DFT results

SOGGA run on RuCuPtAl (space group F-43m) finished: lowest optical phonon at the zone centre (negative if imaginary) = 128.0 cm⁻¹
MACE-MPA-0 (machine-learned potential) run on Fe2AgGa3 (space group P4/mmm) (remark: doubtful: it relaxed to a cell whose proportions differ from the given one's by over 8%) finished: lowest optical phonon at the zone centre (negative if imaginary) = 49.74 cm⁻¹
MACE-MPA-0 (machine-learned potential) run on CdAu₄Hf (space group C2/m, #12) finished: lowest optical phonon at the zone centre (negative if imaginary) = 64.92 cm⁻¹
PBEsol run on Sn₄Hg₂La₃ (space group C2/m, #12) finished: lowest optical phonon at the zone centre (negative if imaginary) = 47.78 cm⁻¹
PET-MAD-S 1.6 (machine-learned potential) run on SnAgCu₄ (space group C2/m, #12) (remark: doubtful: it relaxed to a cell whose proportions differ from the given one's by over 8%) finished: lowest optical phonon at the zone centre (negative if imaginary) = 62.98 cm⁻¹
PET-OMat-S (machine-learned potential) run on In₉BiNi₅ (space group P31m, #157) finished: lowest optical phonon at the zone centre (negative if imaginary) = 25.69 cm⁻¹
PBEsol run on Zn₂WHf₅ (space group I4/mmm, #139) (remark: doubtful: it relaxed to a cell whose proportions differ from the given one's by over 8%) finished: lowest optical phonon at the zone centre (negative if imaginary) = 60.05 cm⁻¹
r2SCAN run on L12 TiPd3 (space group Pm-3m), +1.2% biaxial strain in the (111) plane finished: lowest optical phonon at the zone centre (negative if imaginary) = 125.5 cm⁻¹
PBEsol run on In₂Ba₃O₅Se (space group P4/mmm, #123) finished: lowest optical phonon at the zone centre (negative if imaginary) = 35.62 cm⁻¹
SevenNet-0 (machine-learned potential) run on cubic manganese(III) oxide finished: lowest optical phonon at the zone centre (negative if imaginary) = -139.8 cm⁻¹
rVV10 run on C14N2H6SeS (space group P1), at 4.5 GPa finished: lowest optical phonon at the zone centre (negative if imaginary) = 64.25 cm⁻¹
HSE06 run on Cd₂RuZr₆ (space group P6̄2m, #189) finished: lowest optical phonon at the zone centre (negative if imaginary) = 62.53 cm⁻¹
EAM (force field) run on Mo₄W₂Ta₃ (space group P3̄m1, #164) finished: lowest optical phonon at the zone centre (negative if imaginary) = 98.38 cm⁻¹
PET-MAD-S 1.6 (machine-learned potential) run on HfCdCu₂Se₂Te₂ (space group Fmm2, #42) finished: lowest optical phonon at the zone centre (negative if imaginary) = 44.62 cm⁻¹
r2SCAN run on NiAu₉Ta₂ (space group P4/mmm, #123) finished: lowest optical phonon at the zone centre (negative if imaginary) = -44.54 cm⁻¹
PET-OMat-S (machine-learned potential) run on Rh₅IrWTa (space group Amm2, #38) finished: lowest optical phonon at the zone centre (negative if imaginary) = 90.75 cm⁻¹
MACE-MPA-0 (machine-learned potential) run on ZnHg₃S₂Se₂ (space group P3m1, #156) finished: lowest optical phonon at the zone centre (negative if imaginary) = 19.20 cm⁻¹
MACE-MPA-0 (machine-learned potential) run on Au₅MnSb (space group P4/mmm, #123) finished: lowest optical phonon at the zone centre (negative if imaginary) = 42.55 cm⁻¹
MACE-MPA-0+D3(BJ) (machine-learned potential) run on LaSc3S6 (space group Imm2) finished: lowest optical phonon at the zone centre (negative if imaginary) = -69.95 cm⁻¹
PET-OMAD-S (machine-learned potential) run on Ga₂Al₄AsBi₅ (space group P3m1, #156) finished: lowest optical phonon at the zone centre (negative if imaginary) = 21.54 cm⁻¹
PBEsol run on NbZr₂Hf₂N₅ (space group R3̄m, #166) finished: lowest optical phonon at the zone centre (negative if imaginary) = 86.82 cm⁻¹
PET-OMat-S (machine-learned potential) run on Mg4STe3 (space group P3m1) finished: lowest optical phonon at the zone centre (negative if imaginary) = 28.74 cm⁻¹
MACE-MPA-0 (machine-learned potential) run on GaAlZnCu₄Mn (space group P4/mmm, #123) finished: lowest optical phonon at the zone centre (negative if imaginary) = 96.07 cm⁻¹
SevenNet-0 (machine-learned potential) run on Pt₁₄CrV (space group Imm2, #44) finished: lowest optical phonon at the zone centre (negative if imaginary) = 33.52 cm⁻¹
N12 run on BiGaNb₆ (space group Pm3̄, #200) finished: lowest optical phonon at the zone centre (negative if imaginary) = 87.02 cm⁻¹
PBEsol run on Ir₃PuB₂ (space group P6/mmm, #191), biaxially strained by +1.6% in the (0001) plane finished: lowest optical phonon at the zone centre (negative if imaginary) = 83.75 cm⁻¹
PET-OMAD-S (machine-learned potential) run on VNbO₅ (space group Cc, #9) finished: lowest optical phonon at the zone centre (negative if imaginary) = 118.8 cm⁻¹
PBEsol run on InCdNaCl₆ (space group P312, #149) finished: lowest optical phonon at the zone centre (negative if imaginary) = 48.55 cm⁻¹, mean electronic relative permittivity = 3.181, long-wavelength refractive index (mean over directions) = 1.784, birefringence (extraordinary less ordinary index) = -0.094
PBEsol run on Zn₂PbO₃ (space group Immm, #71) finished: lowest optical phonon at the zone centre (negative if imaginary) = -147.3 cm⁻¹, mean electronic relative permittivity = 7.092, long-wavelength refractive index (mean over directions) = 2.663
GAM run on CdAg₂SiSSe₃ (space group Cm, #8) finished: lowest optical phonon at the zone centre (negative if imaginary) = 35.69 cm⁻¹
SevenNet-l3i5 (machine-learned potential) run on Sn₃Cd₂ZnV (space group C2/m, #12) (remark: not the ground state; doubtful: it relaxed to a cell whose proportions differ from the given one's by over 8%) finished: lowest optical phonon at the zone centre (negative if imaginary) = -54.63 cm⁻¹
MACE-MPA-0 (machine-learned potential) run on Ag₃Mn (space group I4/mmm, #139) (remark: not the ground state) finished: lowest optical phonon at the zone centre (negative if imaginary) = 74.77 cm⁻¹